RPBE//rev-vdW-DF2 run on TaNF3* dissociation to TaNF2* + F* over ε-TaN(10-11) with N termination (remark: this method puts whole depositions too far uphill) finished: ΔE_rxn (species adsorbed separately) = -0.68 eV
rev-vdW-DF2//r2SCAN+rVV10 run on clean ruthenium (0001) surface, reaction [C4H7O]* + Ru(tmm)(CO)3 → [C4H7O]Ru(tmm)(CO)2* + CO (Ru(tmm)(CO)3 = tricarbonyl(trimethylenemethane)ruthenium) at a full inhibitor layer of butanal (bound by butanal → C4H7O* + ½ H2; 3.8 per nm²), in-plane cell area 1.57 nm² (remark: not checked against measurements) finished: reaction energy from the separated reactants to the adsorbed products = -0.01 eV, net reaction energy with reactants and products at infinite separation = 1.41 eV
r2SCAN+rVV10//rev-vdW-DF2 run on bond scission of adsorbed Al(CH3)F that gives Al(CH3)* and F* on molybdenum (110) (remark: this method puts whole depositions too far uphill) finished: ΔE_rxn (species adsorbed separately) = 0.09 eV
rev-vdW-DF2//r2SCAN+rVV10 run on pristine (100) surface of TiN, reaction SiMe3(OMe) → SiMe3* + OMe* (SiMe3(OMe) = methoxytrimethylsilane), in-plane cell area 1.16 nm² (remark: not checked against measurements; the path is probably at a poor site) finished: reaction energy from the separated reactants to the adsorbed products = -0.50 eV